VSiC2 in P63mc, at 5 GPa
functional: DFT (PBEsol)
N(E) within ~0.2 eV of E_F: 0.512 states/eV per atom

ordered Si0.5Ge0.125Sn0.375 in P2, #3, -2% (001) biaxial strain
functional: revPBE
N(E) within ~0.2 eV of E_F: 0.028 states/eV per atom